formula; symmetry; functional; remark; result
C12H7Cl2NO6; Pc; HSE; -; theoretical Eg 2.27 eV
Y3NpS4; R-3m; r²SCAN; -; net magnetization 0.54 μB/atom
MgCuAgZn; F-43m; r²SCAN; -; "electron occupation of the 3d subshell per copper atom 9.9; normalized first moment of the occupied Cu 3d projected density of states about EF -3.10 eV; electron occupation of the 4d subshell per silver atom 9.9; normalized first moment of the occupied Ag 4d projected density of states about EF -5.60 eV; electron occupation of the 3d subshell per zinc atom 10; normalized first moment of the occupied Zn 3d projected density of states about EF -7.58 eV"
Mg4PdAg2Au; R-3m; r²SCAN; -; formation enthalpy -0.45 eV atom⁻¹
Ca2LuReO6; P2_1/c; r²SCAN; -; "theoretical minimum direct energy gap 0.29 eV; theoretical band gap including spin-orbit coupling 0.26 eV"
C2H2N4O3; P2_1/c; r²SCAN; -; r²SCAN energy gap without spin-orbit interaction 2.30 eV
NaMn3(CO3)4; R32; r²SCAN+U; -; net magnetization 0.70 μB/atom
Fe5Co4; I4/mmm; r²SCAN; -; "principal EFG component Vzz at the Co site 1.04 ×10²¹ V/m²; η of the EFG at Co 0.81; magnitude of e²qQ/h at the Co site 10.5 MHz; highest nuclear quadrupole resonance frequency of cobalt 2.10 MHz"
Tm3Mg2Al2; Cmmm; r²SCAN; -; mean atomic volume 23.8 Å3/atom
YHgTc2O8; P-3m1; r²SCAN+rVV10; -; Fermi-level density of states g(EF) in the presence of SOC 0.38 per eV per atom
Rh5Ga4Sn; P4/mmm; r²SCAN; metallic, and in good metals electrons carry most of the heat; "K/G 3.32; longitudinal sound velocity 5.09 km/s; speed of sound (transverse waves) 2.36 km/s; average sound velocity 2.66 km/s; θD 327 K; minimum phonon thermal conductivity 0.93 W m-1 K-1"
Ca4Ta2O9; P2_1/c; r²SCAN with spin–orbit coupling; -; r2SCAN band gap with spin-orbit coupling 4.47 eV